{"formula": "rhombohedral SiSb2S4", "sg": "R-3m, rhombohedral", "xc": "DFT-HSE06", "calculated electronic band gap [eV]": 0.62}
{"formula": "rhombohedral Sc2Co3Ir intermetallic", "sg": "R-3m, rhombohedral", "xc": "MACE-MPA-0 (machine-learned potential)", "cell volume per atom [Å^3/atom]": 14.5}
{"formula": "orthorhombic In2Ga3BP6", "sg": "Pmm2, orthorhombic", "xc": "DFT-r2SCAN", "remark": "without LO-TO splitting", "maximum zone-center phonon frequency (no LO-TO splitting) [cm-1]": 617}
{"formula": "NbMo4Si", "sg": "Amm2", "case": "-1% uniaxial strain along [001]", "xc": "PET-OMat-S (machine-learned potential)", "remark": "without LO-TO splitting", "maximum zone-center phonon frequency (no LO-TO splitting) [cm-1]": 291}